Computed values

| crystal | space group | functional | result |
|---|---|---|---|
| CaS6Sr | P-4 | r2SCAN | static dielectric constant κ 16.4 |
| Ba2I2Te | R-3m | LDA | directionally averaged hole effective mass (harmonic mean) 0.738 m₀ |
| YScIn2N4 | R-3m | SCAN+rVV10 | atomic volume 12.7 Å^3/atom |
| HfS5Se3Sn3 | R3m | HSE06 | calculated lowest direct bandgap 1.133 eV; directionally averaged hole effective mass (harmonic mean) 0.537 m₀ |
| In2NP | P3m1 | r2SCAN | crystallographic density Dx 5.607 g/cc; avg. NN distance rNN 2.287 Å; lattice parameter along the a axis 3.848 Å; c-axis lattice parameter 19.03 Å; P-site bond length averaged over the 4 nearest neighbours 2.486 Å |
| CdSe4SnZn | I-4 | WC | formation enthalpy -0.47 eV/atom |
| Cd4LaY | F-43m | PET-OMAD-S (machine-learned potential) | Voigt–Reuss–Hill shear modulus 26.63 GPa; isotropic Young's modulus in the Voigt–Reuss–Hill (VRH) scheme 69.68 GPa; elastic stiffness constant C11 97.82 GPa; elastic stiffness constant C12 41.94 GPa; elastic stiffness constant C44 25.79 GPa; VRH Poisson's ratio 0.308 |
| AgHgPTe4 | Pc | PBEsol | bulk modulus 40 GPa |